* KCdTl in Imma, no. 74: r2SCAN meta-GGA hyperbolic window width ΔE 0.00 eV, chroma 6, CIE L* 91, red–green coordinate a* -1, color coordinate b* 6, lowest principal plasma energy 3.89 eV
* Li₅Hg₂Bi₅ in I4mm, no. 107: r2SCAN+rVV10 hyperbolic window width ΔE 0.11 eV, chroma 1, CIE L* 87, red–green coordinate a* 1, color coordinate b* 0.00, lowest principal plasma energy 2.03 eV
* LuNiP in P6̄m2, no. 187: r2SCAN meta-GGA hyperbolic window width ΔE 0.00 eV, chroma 23, CIE L* 76, red–green coordinate a* -3, color coordinate b* 23, lowest principal plasma energy 4.22 eV
* YRh6Ge4 in P-6m2: r2SCAN meta-GGA hyperbolic window width ΔE 0.00 eV, chroma 2, CIE L* 76, red–green coordinate a* 2, color coordinate b* 0.00, lowest principal plasma energy 2.96 eV